Simulation summary

Calculations on a C atom (bonded to 3 H and C; one of 4 alike) of intact adsorbed Si(OEt)4 on bare W(110) (coverage 0.88 per nm²) with PBEsol ΔSCF on r²SCAN+rVV10 geometries (remark: its lab check passed, but had no case like this; partly dissociated, with a bond stretched by over 18%; at best metastable, as a reacted form is lower) yield an EB(C 1s) (EF = 0, calibrated to one experimental line) of 285.05 eV.

Calculations on a C atom (in C9H21O3Ti; bonded to 3 H and C; one of 6 alike) of the adsorbed product of the step O-H* + Ti(OiPr)4 → O-Ti(OiPr)3* + iPrOH on chlorinated α-Al2O3(0001) surface holding 5.1 bridging OH and 5.1 terminal Cl per nm² (coverage = 0.73/nm2) with HSE06 ΔSCF on r²SCAN+rVV10 geometries (remark: its lab check passed, but had no case like this; the product may have lower forms) yield a C 1s binding energy (referenced to the vacuum level of the adsorbate-free surface, calibrated to one measured line) of 291.22 eV.